Simulation summary

Na2LiSc3S6 (space group P2/m), Sb substituting for Sc (site 1 of 2), 1 in 6 by hybrid DFT (HSE06) => computed largest energy gap near the Fermi level 1.337 eV, computed HOMO-LUMO energy gap ΔEHL 1.337 eV
Ge2Si3 (space group R3m, #160), neutral silicon on the germanium site (Si(Ge)) (site 1 of 4), 40-atom cell by HSE06@PBE (remark: doubtful: the k-points may have missed a band edge, or a crossing of bands) => computed largest energy gap near the Fermi level 1.169 eV, computed HOMO-LUMO energy gap ΔEHL 1.169 eV